Simulation summary

PBEsol gives simple cubic Bi a lattice constant a of 3.224 Å, a density of 10.35 g/cm³ and a mean distance to the nearest neighbour of 3.224 Å. When Bi (R-3m) is measured, the density is 9747 kg/m³.